Calculated properties

HSE06 on r²SCAN geometries predicts that an O atom (bonded to 2 In and 1 Zn; 3.00 Å from the defect) at two interstitial H from a split H2 (charge 0; as one H on metal and a hydroxyl; the metals nearest to either H are In at 1.7 Å, Zn at 2.4 Å, Zn at 2.4 Å, In at 2.8 Å and Zn at 3.4 Å) in InGaZnO<sub>4</sub> in a low-density amorphous state at 4.75 g/cm³ (remark: such values missed their lab check; a learned potential made the glass; the structure isn't a minimum in HSE06) has a NQCC C_Q for ¹⁷O of 4.15 MHz.
HSE06 on r²SCAN geometries gives an O atom (bonded to 4 In at 2.16 to 2.23 Å) in amorphous In-Ga-O with In:Ga = 2:1 (defect-free, quenched sample 8) (remark: such values missed their lab check; a learned potential made the glass) a NQCC C_Q for ¹⁷O of -3.85 MHz.
r2SCAN gives an O atom (bonded to 2 In and 2 Zn; 3.46 Å from the defect) at interstitial H (charge +1; as a hydroxyl; nearest metals Zn at 2.3 Å, Zn at 2.4 Å, Zn at 2.6 Å, Zn at 2.6 Å and Zn at 2.6 Å) in amorphous In-Zn-O with In:Zn = 1:2 (remark: such values missed their lab check; a learned potential made the glass; the sign means little, as η is near 1) a NQCC C_Q for ¹⁷O of -2.06 MHz and an asymmetry parameter of the nuclear quadrupole interaction of 0.96.
LAK on r²SCAN geometries predicts that an O atom (bonded to 3 In and 1 Zn; 3.03 Å from the defect) at an O vacancy holding two H (charge 0; as two H on metals; the missing O was bonded to 3 In and 1 Zn; nearest metals In at 2.1 Å, In at 2.1 Å, Zn at 2.3 Å, In at 2.5 Å and Zn at 2.9 Å) in amorphous InGaZnO_x (In/Ga/Zn molar ratio 3/1/1) (remark: such values missed their lab check; a learned potential made the glass) has a NQCC C_Q for ¹⁷O of 2.57 MHz.
HSE06 on r²SCAN geometries gives an O atom (bonded to 2 In and 1 Ga at 1.82 to 2.17 Å) in amorphous InGaZnO_x (In/Ga/Zn molar ratio 2/3/1) (defect-free, quenched sample 3) (remark: such values missed their lab check; a learned potential made the glass) a NQCC C_Q for ¹⁷O of 4.75 MHz.
r2SCAN predicts that an O atom (bonded to 2 Ga and 1 Zn; 2.32 Å from the defect) at an O vacancy with one H 2.3 Å away (charge -1; as H on metal; the missing O was bonded to 2 Ga and 1 Zn; the metals nearest to the vacant site are Zn at 1.2 Å, Ga at 1.7 Å, Ga at 2.5 Å, Ga at 3.0 Å and Ga at 3.1 Å) in amorphous Ga-Zn-O with Ga:Zn = 2:1 (remark: such values missed their lab check; a learned potential made the glass; metals trap two of the electrons; the sign means little, as η is near 1) has a NQCC C_Q for ¹⁷O of 4.71 MHz and an asymmetry parameter of the nuclear quadrupole interaction of 0.97.
r2SCAN predicts that an O atom (bonded to 3 Ga at 1.83 to 1.88 Å) in amorphous In-Ga-O with In:Ga = 1:2 (defect-free, quenched sample 5) (remark: such values missed their lab check; a learned potential made the glass) has a NQCC C_Q for ¹⁷O of 5.35 MHz and an asymmetry parameter of the nuclear quadrupole interaction of 0.29.
r2SCAN gives an O atom (bonded to 1 In and 2 Ga at 1.84 to 2.11 Å) in amorphous In-Ga-O with In:Ga = 1:1 (defect-free, quenched sample 7) (remark: such values missed their lab check; a learned potential made the glass) a NQCC C_Q for ¹⁷O of 5.95 MHz and an asymmetry parameter of the nuclear quadrupole interaction of 0.53.
HSE06 on r²SCAN geometries predicts that an O atom (bonded to 3 Ga at 1.82 to 1.97 Å) (the lower in coupling of 2 such) in amorphous In-Ga-O with In:Ga = 1:5 (defect-free, quenched sample 7) (remark: such values missed their lab check; a learned potential made the glass; the sign means little, as η is near 1) has a NQCC C_Q for ¹⁷O of -5.39 MHz.
HSE06 on r²SCAN geometries predicts that an O atom (bonded to 3 Ga and 1 Zn; 2.82 Å from the defect) at an O vacancy holding two H (charge 0; as two H on metals; the missing O was bonded to 1 In, 1 Ga and 1 Zn; nearest metals Zn at 2.1 Å, Ga at 2.2 Å, In at 2.6 Å, Ga at 2.8 Å and Zn at 3.1 Å) in amorphous InGaZnO_x (In/Ga/Zn molar ratio 1/4/1) (remark: such values missed their lab check; a learned potential made the glass) has a NQCC C_Q for ¹⁷O of 2.41 MHz.
r2SCAN gives an O atom (bonded to 2 In and 2 Ga; 3.25 Å from the defect) at interstitial H (charge +1; as a hydroxyl; nearest metals Ga at 2.3 Å, Zn at 2.5 Å, Ga at 2.7 Å, In at 2.7 Å and Ga at 3.0 Å) in amorphous InGaZnO_x (In/Ga/Zn molar ratio 3/2/1) (remark: such values missed their lab check; a learned potential made the glass) a NQCC C_Q for ¹⁷O of 2.77 MHz and an asymmetry parameter of the nuclear quadrupole interaction of 0.33.
HSE06 on r²SCAN geometries gives an O atom (bonded to 1 Ga and 3 Zn; 3.76 Å from the defect) at interstitial H (charge -1; as H on metal; nearest metals Zn at 1.7 Å, Zn at 1.7 Å, Ga at 3.1 Å, Ga at 3.2 Å and Ga at 3.4 Å) in amorphous Ga-Zn-O with Ga:Zn = 1:1 (remark: such values missed their lab check; a learned potential made the glass; usually not the lowest form at this charge) a NQCC C_Q for ¹⁷O of -2.66 MHz.
LAK on r²SCAN geometries predicts that an O atom (bonded to 4 Zn; 2.65 Å from the defect) at an O vacancy holding one H (charge -1; as H on metal; the missing O was bonded to 2 In and 2 Zn; nearest metals Zn at 1.5 Å, In at 1.7 Å, Zn at 2.1 Å, In at 2.5 Å and In at 3.5 Å) in amorphous InGaZnO_x (In/Ga/Zn molar ratio 2/1/3) (remark: such values missed their lab check; a learned potential made the glass; it may ionize in a larger cell; metals trap two of the electrons, and in HSE06 such forms are almost never as stable as charge +1; the sign means little, as η is near 1) has a NQCC C_Q for ¹⁷O of 1.22 MHz.
LAK on r²SCAN geometries gives an O atom (bonded to 4 Zn; 3.06 Å from the defect) (the lower in coupling of 2 such) at an O vacancy holding one H (charge -1; as H on metal; the missing O was bonded to 2 In and 2 Zn; nearest metals Zn at 1.8 Å, Zn at 2.0 Å, In at 2.3 Å, In at 2.7 Å and Zn at 3.4 Å) in amorphous In-Zn-O with In:Zn = 1:5 (remark: such values missed their lab check; a learned potential made the glass; it may ionize in a larger cell; metals trap two of the electrons, and in HSE06 such forms are almost never as stable as charge +1) a NQCC C_Q for ¹⁷O of -2.09 MHz.
HSE06 on r²SCAN geometries gives an O atom (bonded to 2 In and 2 Zn at 1.94 to 2.10 Å) in amorphous In-Zn oxide (In:Zn = 1:1) (defect-free, quenched sample 6) (remark: such values missed their lab check; a learned potential made the glass) a NQCC C_Q for ¹⁷O of -2.22 MHz.
LAK on r²SCAN geometries predicts that an O atom (bonded to 3 Ga; 2.85 Å from the defect) at an O vacancy (charge +2; the missing O was bonded to 3 Ga; nearest metals Ga at 2.0 Å, Ga at 2.2 Å, Ga at 2.6 Å, Ga at 3.1 Å and Ga at 3.4 Å) in Ga<sub>2</sub>O<sub>3</sub> in the amorphous phase (remark: such values missed their lab check; a learned potential made the glass) has a NQCC C_Q for ¹⁷O of 4.55 MHz.